PBE+U run on FeAgLa₄O₈ (#65) finished: largest spin moment on one atom = 4.170 μB